{"compound": "gas-phase dissociation SnMe2I → SnMe2 + I", "method": "ωB97M-V//ωB97X-D3(BJ)", "remark": "not checked against measurements", "bond dissociation energy at 0 K [eV]": 1.76}
{"compound": "unimolecular gas-phase decomposition of Cu(OAc)2 to Cu(OAc) + OAc", "method": "PBE0-D3(BJ)//ωB97X-D3(BJ)", "remark": "not checked against measurements", "bond dissociation energy at 0 K [eV]": 3.60}
{"compound": "SeOF3 → SeOF2 + F (gas phase)", "method": "r2SCAN-D4//ωB97X-D3(BJ)", "remark": "not checked against measurements", "bond dissociation energy at 0 K [eV]": 1.16}
{"compound": "the gas-phase dissociation CH3OO → O2 + CH3", "system": "parent molecule: methylperoxyl radical", "method": "ωB97M-V//ωB97X-D3(BJ)", "remark": "not checked against measurements", "bond dissociation energy at 0 K [eV]": 1.35}
{"compound": "gas-phase dissociation NMe2Pr → (CH3)2NCHCH2CH3 + H", "system": "parent molecule: N,N-dimethylpropylamine", "method": "B2GP-PLYP-D3(BJ)//ωB97X-D3(BJ)", "remark": "not checked against measurements", "bond dissociation energy at 0 K [eV]": 3.80}
{"compound": "unimolecular gas-phase decomposition of Mo(CO)5(PH3) to Mo(CO)4(PH3) + CO", "method": "B2GP-PLYP-D3(BJ)//ωB97X-D3(BJ)", "remark": "not checked against measurements", "bond dissociation energy at 0 K [eV]": 1.78}
{"compound": "the gas-phase dissociation CoFCl → CoF + Cl", "method": "B2GP-PLYP-D3(BJ)//ωB97X-D3(BJ)", "remark": "not checked against measurements; a ground state's spin is unsure", "bond dissociation energy at 0 K [eV]": 4.46}
{"compound": "unimolecular gas-phase decomposition of SiO(OH) to SiO + OH", "method": "PBE0-D3(BJ)//ωB97X-D3(BJ)", "remark": "not checked against measurements", "bond dissociation energy at 0 K [eV]": 2.71}
{"compound": "the gas-phase dissociation Ge(SiCl3)Cl3 → GeCl3 + SiCl3", "method": "PBE0-D3(BJ)//ωB97X-D3(BJ)", "remark": "not checked against measurements", "bond dissociation energy at 0 K [eV]": 2.83}
{"compound": "gas-phase dissociation LaHEt2 → LaEt2 + H", "method": "B2GP-PLYP-D3(BJ)//ωB97X-D3(BJ)", "remark": "not checked against measurements", "bond dissociation energy at 0 K [eV]": 2.90}
{"compound": "gas-phase dissociation GeCl3(OSiMe3) → GeCl3 + OSiMe3", "method": "r2SCAN-D4//ωB97X-D3(BJ)", "remark": "not checked against measurements", "bond dissociation energy at 0 K [eV]": 4.14}
{"compound": "the gas-phase dissociation cyclohexene → C6H9 (SMILES [CH]1C=CCCC1) + H", "method": "CCSD(T)//ωB97X-D3(BJ)", "remark": "not checked against measurements", "bond dissociation energy at 0 K [eV]": 3.57}
{"compound": "GeF2Br → GeF2 + Br (gas phase)", "method": "r2SCAN-D4//ωB97X-D3(BJ)", "remark": "not checked against measurements", "bond dissociation energy at 0 K [eV]": 1.35}
{"compound": "HfCl2Br → HfClBr + Cl (gas phase)", "method": "ωB97M-V//ωB97X-D3(BJ)", "remark": "not checked against measurements; spin-contaminated", "bond dissociation energy at 0 K [eV]": 5.04}
{"compound": "SnF2I → SnF2 + I (gas phase)", "method": "CCSD(T)//ωB97X-D3(BJ)", "remark": "not checked against measurements", "bond dissociation energy at 0 K [eV]": 0.44}
{"compound": "CoCl(OH) → Co(OH) + Cl (gas phase)", "method": "PBE0-D3(BJ)//ωB97X-D3(BJ)", "remark": "not checked against measurements", "bond dissociation energy at 0 K [eV]": 4.48}